Simulation summary

surface reaction Ir(CH<sub>2</sub>CHCH<sub>2</sub>)<sub>3</sub>_ads → Ir(CH<sub>2</sub>CHCH<sub>2</sub>)<sub>2</sub>(CH<sub>2</sub>CHCH)_ads + H_ads on Ir(211) with 7.7 × 10¹⁴ cm⁻² of preadsorbed NH, A = 1.82 nm²; harmonic transition-state theory on RPBE//rev-vdW-DF2 (remark: the layer rearranges into a higher form than its reference, and a lower one may exist; may be too fast, as any rise to the separated fragments isn't counted); log10 of the reaction probability per collision from the gas (300 °C, if the layer doesn't block it) -26.2